DFT results

AlSbO4 in P3121, +1.5% biaxial strain in the (0001) plane
functional: PET-OMAD-S (machine-learned potential)
strain energy: 0.849 meV atom⁻¹
mean biaxial stress (tension positive): 0.568 GPa

SnSb2Te4, sheet, -1.2% biaxial strain in its plane
functional: PET-OMAD-S (machine-learned potential)
strain energy: 1.513 meV atom⁻¹
mean in-plane 2D stress (positive = tensile): -0.915 N/m

cubic PbGeO3 (lead metagermanate) in Pm-3m, +2% uniaxial deformation along [001], cell otherwise fixed
functional: SCAN
strain energy: 4.002 meV atom⁻¹
applied uniaxial stress (σ > 0 for tension): 5.896 GPa

WMo3N4 in P63mc, +2% biaxial strain in the (0001) plane, other dimensions held
functional: r2SCAN
remark: doubtful
strain energy: 18.05 meV atom⁻¹

SnGeO4 in P2/c, -1.2% biaxial strain in the (100) plane
functional: rigid-ion Morse (force field)
strain energy: 3.982 meV atom⁻¹
mean biaxial stress (tension positive): -5.140 GPa

hexagonal CoAg3 in P-6m2, biaxially strained by -1% in the (0001) plane
functional: PBE
remark: doubtful
strain energy: 2.182 meV atom⁻¹

high quartz (silicon(IV) oxide), +1% uniaxial deformation along [0001], cell otherwise fixed
functional: vdW-DF2
strain energy: 0.630 meV atom⁻¹
applied uniaxial stress (σ > 0 for tension): 1.735 GPa

HfZrTi2O8 in C222, +1% biaxial strain in the (100) plane
functional: CHGNet 0.3.0 (machine-learned potential)
strain energy: 1.149 meV atom⁻¹
mean biaxial stress (tension positive): 1.433 GPa

SnPtS2Se2 in P3m1, +2.4% uniaxial strain along [1-100]
functional: PBE+D3(BJ)
strain energy: 4.537 meV atom⁻¹
applied uniaxial stress (σ > 0 for tension): 2.792 GPa

Si3C2Ge in Pmm2, -0.8% biaxial strain in the (010) plane
functional: PBEsol
remark: doubtful: the k-mesh, or the interpolation on it, may be too coarse
strain energy: 1.646 meV atom⁻¹
mean biaxial stress (tension positive): -2.222 GPa

ScMn6Sn3Si3 in P-6m2, +2.4% biaxial strain in the (0001) plane
functional: PET-OMat-S (machine-learned potential)
strain energy: 13.66 meV atom⁻¹
mean biaxial stress (tension positive): 5.687 GPa

monoclinic LiCa4GaAs4 in Cm, +2.4% uniaxial deformation along [001], cell otherwise fixed
functional: PBE
strain energy: 2.418 meV atom⁻¹
applied uniaxial stress (σ > 0 for tension): 1.310 GPa